{"compound": "AlN(10-10) with all outermost Al and N atoms singly capped by F and H respectively", "system": "etch step *AlF + HF(g) → *AlF-F + H (on 1 N) (HF splitting its H-F bond), lateral cell size: 0.93 nm²", "method": "rev-vdW-DF2//r2SCAN+rVV10", "remark": "not checked against measurements; a higher saddle may lie on the way; the saddle covers only a later part of the step", "activation energy from the adsorbed state [eV]": 1.64, "TS energy relative to isolated reactants [eV]": 1.18}
{"compound": "aqueous cleavage of the Sn-O bond of Sn(CH3)(OH)2-OSn(OH)2CH3 (a cluster model of a tin-oxo resist) by water (helped by NH3)", "system": "3 additional explicit water molecules, 1 M etchant, hydrolysis", "method": "LC-ωPBE-D3(BJ)/SMD//B3LYP-D4", "remark": "this method missed its lab check; no saddle was found, so a constrained structure stands in for it; includes the metal's uptake of water; the metal may hold too few waters; forms with a further bridge, which can be much lower, were left out", "ΔG(separated reactants → TS) at 25 °C for Sn–O rupture [kJ mol⁻¹]": 4.2}
{"compound": "TiO⁺ + Cl + 2e⁻ channel in electron ionization of gaseous TiOCl", "method": "CCSD(T)//ωB97X-D3(BJ)", "remark": "not checked against measurements; some of this molecule's thresholds have a large triples correction", "thermochemical reaction threshold ΔE(0 K) [eV]": 11.48}
{"compound": "SiCl3OCH(CH3)2 adsorbed on Si/Ti-terminated Ti5Si3(0001)", "method": "rev-vdW-DF2", "remark": "this method missed its lab check; the program warned about an electronic state; some starts fell apart, so it may be short-lived", "E_ads (negative if bound) [eV]": -2.57, "formation energy, gas references CH4, H2O, SiH4, HCl and H2 [eV]": -3.84}
{"compound": "Si(100)-(2×1) with H-Si-Si-H surface dimers (one H per dimer atom)", "system": "reaction Mo(cht)(CO)3 → Mo(cht)(CO)2* + CO (Mo(cht)(CO)3 = tricarbonyl(cycloheptatriene)molybdenum), 1.18 nm² periodic slab model", "method": "rev-vdW-DF2//r2SCAN+rVV10", "remark": "r2SCAN+rVV10 missed its lab check on barriers", "activation barrier from the adsorbed state [eV]": 1.56, "E_TS relative to the separated reactants [eV]": 1.05}
{"compound": "the gas-phase dissociative electron attachment e⁻ + Ta(NEt)H3 → Ta(NEt)H2⁻ + H", "method": "B2GP-PLYP-D3(BJ)//ωB97X-D3(BJ)", "remark": "not checked against measurements; a ground state's spin is unsure", "thermochemical reaction threshold ΔE(0 K) [eV]": 2.75}
{"compound": "hexagonal titanium monoarsenide", "space_group": "P6_3/mmc, No. 194", "system": "cell and coordinates from the r²SCAN meta-GGA", "method": "DFT-HSE06", "ρ₀λ product along a (constant mean free path approximation) [×10⁻¹⁶ Ω m²]": 23.0, "ρ₀λ product along c (constant mean free path approximation) [×10⁻¹⁶ Ω m²]": 33.1, "ρλ product (constant mean free path, from the direction-averaged conductivity) [×10⁻¹⁶ Ω m²]": 25.6}
{"compound": "β-Ga2O3", "space_group": "C2/m", "system": "Ti on Ga's site next to interstitial O, in its lowest form at each charge", "method": "DFT-r2SCAN", "remark": "the pair may not be bound; not checked against measurements", "V_rel (q = +2, E_F = VBM) [Å³]": 8.7, "charge-state +2 relaxation volume, Fermi level pinned to the conduction band edge [Å³]": 23.1}